Calculated properties

orthorhombic Ru<sub>6</sub>WTa<sub>5</sub> (space group Immm) / HSE06 / volume 15.5 Å³ per atom
monoclinic BiSeCl (space group P2<sub>1</sub>/m) / MACE-MPA-0+D3(BJ) (machine-learned potential) / volume 29.7 Å³ per atom
cubic BiInCs<sub>2</sub>I<sub>6</sub> (space group Fm-3m) / LDA / volume 44.9 Å³ per atom
Fe2PtCo4Ni2 (space group C2/m) / MACE-MPA-0 (machine-learned potential) / volume 11.8 Å³ per atom